DFT results

With B2GP-PLYP-D3(BJ)//ωB97X-D3(BJ), we obtain for the gas-phase dissociative electron attachment e⁻ + InCl(OiPr) → InCl + OiPr⁻ (remark: not checked against measurements) a thermochemical threshold energy at 0 K of -0.62 eV. With PBE0-D3(BJ)//ωB97X-D3(BJ), we obtain for the gas-phase dissociative ionization e⁻ + W(NMe2) → W + NMe2⁺ + 2 e⁻ (remark: not checked against measurements; includes a large, rough spin-orbit shift; a ground state's spin is unsure; the ion is taken intact, though it has a lower isomer) a thermochemical threshold energy at 0 K of 11.82 eV. With ωB97M-V//ωB97X-D3(BJ), we obtain for the gas-phase electron-impact dissociative ionization e + TaF₃ → TaF₂⁺ + F + 2e (remark: not checked against measurements) a thermochemical threshold energy at 0 K of 14.69 eV. With r2SCAN-D4//ωB97X-D3(BJ), we obtain for the gas-phase dissociative ionization e⁻ + MoF2Cl3 → MoFCl3⁺ + F + 2 e⁻ (remark: not checked against measurements) a thermochemical threshold energy at 0 K of 12.55 eV. With CCSD(T)//ωB97X-D3(BJ), we obtain for the gas-phase dissociative ionization e⁻ + AlH3(CO) → AlH2(CO)⁺ + H + 2 e⁻ (remark: not checked against measurements) a thermochemical threshold energy at 0 K of 10.10 eV. Calculations on the process SnOI₂(g) + e⁻ → SnOI(g) + I⁺(g) + 2e⁻ with CCSD(T)//ωB97X-D3(BJ) (remark: not checked against measurements) yield a thermochemical threshold energy at 0 K of 12.17 eV. Calculations on neutral loss of NH₂ on electron ionization of gaseous Al(NH₂)₃ (products: Al(NH₂)₂⁺ + NH₂ + 2 e⁻) with B2GP-PLYP-D3(BJ)//ωB97X-D3(BJ) (remark: not checked against measurements) yield a thermochemical threshold energy at 0 K of 11.16 eV. With ωB97M-V//ωB97X-D3(BJ), we obtain for the gas-phase electron-impact dissociative ionization e + CF₂BrI → CF₂Br⁺ + I + 2e a thermochemical threshold energy at 0 K of 10.28 eV. With CCSD(T)//ωB97X-D3(BJ), we obtain for the gas-phase dissociative ionization e⁻ + TaEtCl → TaEt + Cl⁺ + 2 e⁻ (remark: not checked against measurements; a ground state's spin is unsure; spin-contaminated) a thermochemical threshold energy at 0 K of 18.04 eV. With r2SCAN-D4//ωB97X-D3(BJ), we obtain for the gas-phase dissociative ionization e⁻ + SnO(OH) → Sn(OH)⁺ + O + 2 e⁻ (remark: not checked against measurements) a thermochemical threshold energy at 0 K of 10.51 eV. With CCSD(T)//ωB97X-D3(BJ), we obtain for the gas-phase dissociative electron attachment e⁻ + SiMe2(OEt) → SiMe(OEt)⁻ + CH3 (remark: not checked against measurements) a thermochemical threshold energy at 0 K of 2.06 eV. Calculations on the gas-phase dissociative ionization e⁻ + SiCl3(acac) → SiCl2(acac)⁺ + Cl + 2 e⁻ (acac: acetylacetonato) with B2GP-PLYP-D3(BJ)//ωB97X-D3(BJ) (remark: not checked against measurements) yield a thermochemical threshold energy at 0 K of 8.85 eV. Calculations on the polar dissociation of an isolated ReBr₄ molecule to ReBr₃⁺ and Br⁻ by electron impact with ωB97M-V//ωB97X-D3(BJ) (remark: not checked against measurements) yield a thermochemical threshold energy at 0 K of 7.42 eV. With B2GP-PLYP-D3(BJ)//ωB97X-D3(BJ), we obtain for the fragmentation of an isolated Mo(NH₂)₄ molecule into Mo(NH₂)₃⁻ and NH₂ upon electron attachment (remark: not checked against measurements; spin-contaminated) a thermochemical threshold energy at 0 K of 2.89 eV. With ωB97M-V//ωB97X-D3(BJ), we obtain for the fragmentation of an isolated GeH(OH) molecule into GeH⁻ and OH upon electron attachment (remark: not checked against measurements) a thermochemical threshold energy at 0 K of 3.19 eV. With r2SCAN-D4//ωB97X-D3(BJ), we obtain for the Cl-loss channel forming GeF⁻ in DEA to gaseous GeFCl (remark: not checked against measurements) a thermochemical threshold energy at 0 K of 3.16 eV. Calculations on the gas-phase dissociative electron attachment e⁻ + PMe2(NEt2) → PMe2⁻ + NEt2 with PBE0-D3(BJ)//ωB97X-D3(BJ) (remark: not checked against measurements) yield a thermochemical threshold energy at 0 K of 2.29 eV. With CCSD(T)//ωB97X-D3(BJ), we obtain for the polar dissociation of an isolated CHClI₂ molecule to CHClI⁺ and I⁻ by electron impact (remark: not checked against measurements) a thermochemical threshold energy at 0 K of 6.90 eV. Calculations on the gas-phase dissociative ionization e⁻ + SnH2Me → SnH2 + CH3⁺ + 2 e⁻ with CCSD(T)//ωB97X-D3(BJ) (remark: not checked against measurements) yield a thermochemical threshold energy at 0 K of 11.50 eV. With B2GP-PLYP-D3(BJ)//ωB97X-D3(BJ), we obtain for the gas-phase dissociative ionization e⁻ + CH2tBu → Me2C=CH2 + CH3⁺ + 2 e⁻ (parent molecule: neopentyl radical) (remark: not checked against measurements) a thermochemical threshold energy at 0 K of 10.56 eV. With CCSD(T)//ωB97X-D3(BJ), we obtain for the gas-phase dissociative ionization e⁻ + SnH2Et → SnHEt + H⁺ + 2 e⁻ (remark: not checked against measurements) a thermochemical threshold energy at 0 K of 15.60 eV. With r2SCAN-D4//ωB97X-D3(BJ), we obtain for the gas-phase dissociative electron attachment e⁻ + HfF2(NMe2)2 → HfF2(NMe2) + NMe2⁻ (remark: not checked against measurements) a thermochemical threshold energy at 0 K of 3.38 eV. Calculations on the gas-phase ion-pair formation e⁻ + PCl2(OiPr) → PCl2⁻ + OiPr⁺ (rearranged) + e⁻ with PBE0-D3(BJ)//ωB97X-D3(BJ) (remark: not checked against measurements) yield a thermochemical threshold energy at 0 K of 7.79 eV. With PBE0-D3(BJ)//ωB97X-D3(BJ), we obtain for the gas-phase dissociative ionization e⁻ + InH(NH2)2 → InH(NH2)⁺ + NH2 + 2 e⁻ (remark: not checked against measurements; a structure keeps a stray imaginary mode) a thermochemical threshold energy at 0 K of 9.67 eV. With CCSD(T)//ωB97X-D3(BJ), we obtain for the dissociation of an isolated BaH₂ molecule into BaH and H⁻ upon capture of a free electron (remark: not checked against measurements) a thermochemical threshold energy at 0 K of 1.67 eV. With B2GP-PLYP-D3(BJ)//ωB97X-D3(BJ), we obtain for the gas-phase dissociative electron attachment e⁻ + RhCp(CO)(N2) → Rh(CO)(N2)⁻ + Cp (remark: not checked against measurements) a thermochemical threshold energy at 0 K of 1.42 eV. Calculations on the gas-phase ion-pair formation e⁻ + Pt(CO)2 → Pt(CO)⁻ + CO⁺ + e⁻ with B2GP-PLYP-D3(BJ)//ωB97X-D3(BJ) (remark: not checked against measurements) yield a thermochemical threshold energy at 0 K of 14.97 eV. With PBE0-D3(BJ)//ωB97X-D3(BJ), we obtain for the gas-phase ion-pair formation e⁻ + ZrCl2(OMe)2 → ZrCl(OMe)2⁺ + Cl⁻ + e⁻ (remark: not checked against measurements) a thermochemical threshold energy at 0 K of 7.99 eV. With B2GP-PLYP-D3(BJ)//ωB97X-D3(BJ), we obtain for the gas-phase dissociative electron attachment e⁻ + ZrHCl → ZrH + Cl⁻ (remark: not checked against measurements; a ground state's spin is unsure) a thermochemical threshold energy at 0 K of 1.81 eV. With B2GP-PLYP-D3(BJ)//ωB97X-D3(BJ), we obtain for the gas-phase reaction e + CF₃SO₃H → CF₃⁺ + SO₂(OH) + 2e (parent molecule: trifluoromethanesulfonic acid) (remark: not checked against measurements) a thermochemical threshold energy at 0 K of 11.83 eV. With B2GP-PLYP-D3(BJ)//ωB97X-D3(BJ), we obtain for the gas-phase dissociative ionization e⁻ + AlMe3(NH3) → AlMe3⁺ + NH3 + 2 e⁻ (remark: not checked against measurements) a thermochemical threshold energy at 0 K of 9.82 eV. With ωB97M-V//ωB97X-D3(BJ), we obtain for the gas-phase dissociative electron attachment e⁻ + MoCp(NH2)2 → Mo(NH2)2 + Cp⁻ (remark: not checked against measurements; a ground state's spin is unsure) a thermochemical threshold energy at 0 K of 1.67 eV.